Task: estimate the r2SCAN+rVV10 result for a vertical PtSeTe/PtSeS heterostructure of monolayers.
Answer: binding energy per unit area 15.71 meV Å⁻², interlayer distance d 3.475 Å and interface dipole potential step -0.407 eV

Task: estimate the r2SCAN+rVV10 result for nickel monoaluminide (110)/Ca-terminated calcium titanate (010) (orthorhombic perovskite structure).
Answer: equilibrium interfacial distance d0 2.44 Å

Q: What does r2SCAN+rVV10 give for the Fm-3m ytterbium (100)/I4/mmm diplatinum silicide (100) interface?
A: The ideal work of separation is 3.35 J m⁻², the shortest interatomic distance across the interface is 2.73 Å and the contact potential difference Φ(Yb) − Φ(Pt2Si) is -2.60 eV.

Task: estimate the r2SCAN+rVV10 result for Pm-3m RbMnF3(100) on F-43m InAs(100).
Answer: shortest interatomic distance across the interface 2.27 Å and interfacial dipole energy -1.58 eV

Q: What does r2SCAN+rVV10 give for the P-62m tantalum nitride (10-10)/C2/c calcium dialuminate (100) interface?
A: The shortest interatomic distance across the interface is 1.98 Å and the interfacial dipole energy is 1.58 eV.

Task: estimate the r2SCAN+rVV10 result for 1L-WS2 on a platinum ditelluride electrode.
Answer: unrelaxed work of separation W_sep 0.278 J m⁻², monolayer–substrate separation 3.496 Å, contact work function 4.387 eV and shift of the vacuum level caused by the 2D overlayer 0.075 eV

Q: What does r2SCAN+rVV10 give for the P42/mnm magnesium fluoride (100)/P42/mnm iridium oxide (100) interface (remark: this method missed its lab check)?
A: The out-of-plane static permittivity of the film's bulk crystal is 5.29 and the ion-clamped dielectric constant of the film's bulk crystal perpendicular to the film plane is 1.96.

Task: estimate the r2SCAN with hybrid band edges result for GaYO3 on 4H-SiC (remark: a learned potential made the glass; this method failed a lab check: barrier for electrons).
Answer: CBO (GaYO3 minus 4H-SiC) -0.238 eV

Task: estimate the r²SCAN result for Yb3Si5 on O-terminated diamond(111).
Answer: interfacial energy per unit area (γ_int) -4.52 J m⁻²

Task: estimate the r2SCAN+rVV10 result for the Pm-3m LuPd (110)/P63/m silicon nitride (10-10) interface (remark: this method failed a lab check: work of separation).
Answer: ideal work of separation 2.93 J m⁻²

Q: What does r2SCAN+rVV10 give for Pa-3 ZnSe2(110) on Pnma LaYO3(001)?
A: The ideal work of separation is 1.34 J m⁻² and the shortest interatomic distance across the interface is 1.92 Å.

Task: estimate the r2SCAN+rVV10 result for platinum (001)/calcium fluoride (110) (fluorite structure).
Answer: equilibrium interfacial distance d0 2.54 Å